| formula | system | functional | remark | ²H NMR quadrupolar coupling parameter C_Q [MHz] | asymmetry η_Q of the quadrupole coupling tensor |
|---|---|---|---|---|---|
| indium gallium oxide (amorphous, 1 In per 5 Ga) | H atom (of a hydroxyl; nearest O at 0.989 and 1.76 Å; its O has Ga at 1.96 Å (which has 5 O), In at 2.13 Å (6 O)) at interstitial H (charge +1; as a hydroxyl; nearest metals Ga at 2.5 Å, Ga at 2.6 Å, In at 2.7 Å, Ga at 3.2 Å and Ga at 3.4 Å) | r2SCAN | such values missed their lab check, which had only other elements; a learned potential made the glass; includes a lasting rearrangement of the glass | 0.220 | 0.12 |
| gallium zinc oxide (amorphous, 2 Ga per 1 Zn) | H atom (neighbours Ga at 1.60 Å (which has 3 O), Zn at 1.82 Å (4 O); nearest O at 2.62 and 2.63 Å) at an O vacancy holding two H (charge 0; as two H on metals; the missing O was bonded to 2 Ga and 1 Zn; nearest metals Ga at 1.7 Å, Ga at 1.9 Å, Zn at 2.0 Å, Zn at 3.0 Å and Ga at 3.1 Å) | LAK on r2SCAN geometries | such values missed their lab check, which had only other elements; a learned potential made the glass | 0.077 | 0.30 |
| amorphous In-Ga oxide (In:Ga = 2:1) | H atom (of a hydroxyl; nearest O at 0.969 and 2.30 Å; its O has In at 2.03 Å (which has 4 O), In at 2.17 Å (6 O)) at interstitial H (charge +1; as a hydroxyl; nearest metals In at 2.4 Å, In at 2.4 Å, In at 3.0 Å, Ga at 3.1 Å and Ga at 3.1 Å) | LAK on r2SCAN geometries | such values missed their lab check, which had only other elements; a learned potential made the glass | 0.285 | 0.10 |
| gallium zinc oxide (amorphous, 1 Ga per 1 Zn) | H atom (neighbours Zn at 1.62 Å (which has 3 O), Ga at 1.70 Å (3 O); nearest O at 2.49 and 2.58 Å; H at 2.08 Å) at an O vacancy holding two H (charge 0; as two H on metals; the missing O was bonded to 2 Ga and 1 Zn; nearest metals Ga at 1.7 Å, Ga at 2.0 Å, Zn at 2.4 Å, Zn at 3.0 Å and Zn at 3.3 Å) | HSE06 on r2SCAN geometries | such values missed their lab check, which had only other elements; a learned potential made the glass | 0.089 | 0.21 |
| amorphous InGaZnO4 of low density (5.53 g/cm³) | H atom (neighbours Ga at 1.54 Å (which has 3 O); nearest O at 2.62 and 2.73 Å) at interstitial H (charge -1; as H on metal; nearest metals Ga at 1.5 Å, Ga at 2.7 Å, Ga at 2.8 Å, Ga at 3.2 Å and Zn at 3.3 Å) | LAK on r2SCAN geometries | such values missed their lab check, which had only other elements; a learned potential made the glass; usually not the lowest form at this charge; includes a lasting rearrangement of the glass | 0.087 | 0.06 |
| a-In–Ga–Zn–O with cation ratio In:Ga:Zn = 1:4:1 | H atom (neighbours Ga at 1.56 Å (which has 3 O), In at 2.15 Å (5 O); nearest O at 2.69 and 2.75 Å; H at 2.28 Å) at an O vacancy holding two H (charge 0; as two H on metals; the missing O was bonded to 3 Ga; nearest metals Ga at 2.1 Å, Ga at 2.3 Å, Ga at 2.9 Å, Zn at 3.0 Å and Ga at 3.2 Å) | HSE06 on r2SCAN geometries | such values missed their lab check, which had only other elements; a learned potential made the glass; includes a lasting rearrangement of the glass | 0.088 | 0.07 |
| gallium zinc oxide (amorphous, 5 Ga per 1 Zn) | H atom (neighbours Ga at 1.59 Å (which has 3 O), Ga at 1.74 Å (4 O); nearest O at 2.32 and 2.47 Å) at an O vacancy with two H 2.7 and 4.2 Å away (charge +2; as one H on metal and a hydroxyl; the missing O was bonded to 3 Ga; the metals nearest to the vacant site are Ga at 2.0 Å, Ga at 2.1 Å, Ga at 2.4 Å, Ga at 2.8 Å and Ga at 3.4 Å) | LAK on r2SCAN geometries | such values missed their lab check, which had only other elements; a learned potential made the glass | 0.108 | 0.18 |
| amorphous Ga-Zn oxide (Ga:Zn = 1:5) | H atom (neighbours Zn at 1.62 Å (which has 3 O), Zn at 1.66 Å (3 O); nearest O at 2.44 and 2.91 Å) at an O vacancy holding one H (charge -1; as H on metal; the missing O was bonded to 5 Zn; nearest metals Zn at 2.0 Å, Zn at 2.0 Å, Zn at 2.2 Å, Zn at 2.4 Å and Zn at 2.5 Å) | LAK on r2SCAN geometries | such values missed their lab check, which had only other elements; a learned potential made the glass; it may ionize in a larger cell; metals trap two of the electrons, and in HSE06 such forms are almost never as stable as charge +1 | 0.079 | 0.36 |
| a-In–Ga–Zn–O with cation ratio In:Ga:Zn = 2:1:3 | H atom (of a hydroxyl; nearest O at 0.975 and 2.00 Å; its O has In at 2.16 Å (which has 6 O), In at 2.20 Å (6 O), In at 2.36 Å (6 O)) at interstitial H (charge +1; as a hydroxyl; nearest metals In at 2.5 Å, Zn at 2.6 Å, In at 2.6 Å, Zn at 2.7 Å and Zn at 2.8 Å) | r2SCAN | such values missed their lab check, which had only other elements; a learned potential made the glass | 0.266 | 0.05 |
| a-In–Ga–Zn–O with cation ratio In:Ga:Zn = 3:2:1 | H atom (neighbours Ga at 1.60 Å (which has 3 O), Zn at 2.24 Å (4 O); nearest O at 2.53 and 2.54 Å) at an O vacancy with one H 2.0 Å away (charge -1; as H on metal; the missing O was bonded to 3 In and 1 Ga; the metals nearest to the vacant site are Ga at 1.8 Å, In at 1.8 Å, In at 2.2 Å, In at 2.4 Å and Ga at 3.8 Å) | LAK on r2SCAN geometries | such values missed their lab check, which had only other elements; a learned potential made the glass; it may ionize in a larger cell; metals trap two of the electrons, and in HSE06 such forms are almost never as stable as charge +1 | 0.071 | 0.10 |
| indium zinc oxide (amorphous, 1 In per 5 Zn) | H atom (of a hydroxyl; nearest O at 0.997 and 1.69 Å; its O has Zn at 2.01 Å (which has 4 O), Zn at 2.10 Å (4 O), In at 2.15 Å (5 O)) at interstitial H (charge +1; as a hydroxyl; nearest metals Zn at 2.4 Å, Zn at 2.4 Å, Zn at 2.5 Å, Zn at 2.6 Å and Zn at 2.7 Å) | LAK on r2SCAN geometries | such values missed their lab check, which had only other elements; a learned potential made the glass; includes a lasting rearrangement of the glass | 0.199 | 0.04 |